Calculations on HfZr3O8 (#47) (P = 6 GPa) with PBE0 yield a calculated direct band gap of 5.848 eV.